With r²SCAN, we obtain for MnFeSi4 (#123) a density of states within about 0.2 eV of the Fermi level of 0.387 states/eV per atom, a spin polarisation near the Fermi level of -27.04 % and a largest spin moment on one atom of 0.823 μB.
With HISS, we obtain for W2Pt4Ni3 (#12) (-2.4% uniaxial deformation along [100]) a calculated band gap of 0.00 eV.
With PET-MAD-S 1.6 (machine-learned potential), we obtain for Ba2Ag2HfS5 (#12) a shear modulus (Hill average) of 28.07 GPa, a Young's modulus (Hill average) of 72.94 GPa, a Poisson's ratio (Hill average) of 0.299, a longitudinal speed of sound in a polycrystal of 4.131 km/s, a transverse speed of sound in a polycrystal of 2.211 km/s and an elastic Debye temperature of 254.9 K.
With MS2, we obtain for RuGe3O8 (#71) (in the RuIr3O8 lattice) a largest spin moment on one atom of 1.453 μB.
With PET-MAD-S 1.6 (machine-learned potential), we obtain for Y2ZnIn (#44) a formation energy of -0.44 eV/atom.
Calculations on Ti2RuNiBi2 (#122) (+1.6% (001) biaxial strain, out-of-plane dimension fixed) with HSE yield a calculated smallest direct gap of 0.822 eV, a hole mass (harmonic mean over directions) of 0.568 m_e, an energy relative to the unstrained cell of 9.154 meV/atom and a mean in-plane stress, positive in tension of 4.630 GPa.
With r²SCAN, we obtain for Hf2W2N3 (Imm2) (-3% biaxial strain in the (010) plane) (remark: doubtful) a longest distance from W to its first shell of neighbours of 2.252 Å.
Calculations on SbBPAs (R3m) with r²SCAN yield a density of states within about 0.2 eV of the Fermi level of 0.217 states/eV per atom and a mean Fermi velocity of 13.49 10⁵ m/s.
Calculations on Cs4Se2TeS3 (Cc) (P1 order with 62% unlike pairs) with GGA-PBEsol (remark: doubtful: a label or description may not fit the structure that was computed) yield an energy relative to the P1 order with 75% unlike pairs of -2.737 meV/atom.
When unstrained GeS2 (II, I-42d) is measured, a = 5.48, c = 9.14 Å. When unstrained GeS2 (phase not stated) is measured, the density is 2.94 g/cm³ (287 K). Calculations on germanium(IV) sulfide (#122) (+1% (100) biaxial strain) with HSE yield a lattice constant c of 9.103 Å, a density of 3.022 g/cm³, a mean distance to the nearest neighbour of 2.228 Å, a shortest distance from Ge to its first shell of neighbours of 2.227 Å, a longest distance from Ge to its first shell of neighbours of 2.230 Å and a strain normal to the (100) plane of -0.479 %.
Calculations on Bi2Te3O10 (C2/c) (-2.25% biaxial strain in the (001) plane, other dimensions held) with GGA-PBEsol yield a mean electron effective mass of 2.45 m_e.
As measured, unstrained BaZrO3 (cubic perovskite, Pm-3m) has a smallest direct gap of 5.3 eV (Γ-Γ). With DD-PBE0, we obtain for BZO (#140) (applied [110]–[001] shear of +4.5%) a calculated smallest direct gap of 4.866 eV.
Calculations on MgRuO4 (I41/amd) with SevenNet-l3i5 (machine-learned potential) (remark: without LO-TO splitting) yield a highest zone-center phonon frequency of 916 cm-1.
With PET-OMAD-S (machine-learned potential), we obtain for Pb4Sn2S3Se3 (#8) a volume of 26.4 Å³/atom.
With r²SCAN, we obtain for CsKNa2Zn4P4 (#107) (remark: doubtful) a hole mass (harmonic mean over directions) of 0.506 m_e.
Calculations on BaZn2 (#74) with SOGGA yield a density of states within about 0.4 eV of the Fermi level of 0.659 states/eV per atom.